First-principles data

At the r2SCAN level, the Co3PtNi2 (001) surface (I4_1/amd) (21.0 Å film) shows a density of states within about 0.2 eV of the Fermi level of 0.799 states/eV per atom, a spin polarisation near the Fermi level of -67.07 % and a largest spin moment on one atom of 2.190 μB. According to PBEsol, the Nb5S2 (110) surface (I4/mmm) (7.1 Å film) has a density of states within about 0.2 eV of the Fermi level of 1.007 states/eV per atom. According to vdW-DF-C09, a (10-10) film of CaMgAu2 (about 9 Å thick (on the ordered crystal's own axes), with Pd for the outermost Au) (remark: doubtful) has a density of states within about 0.2 eV of the Fermi level of 0.363 states/eV per atom. At the PBEsol level, the HfTiN (001) surface (C2/m) (19.4 Å film) shows a density of states within about 0.2 eV of the Fermi level of 0.793 states/eV per atom.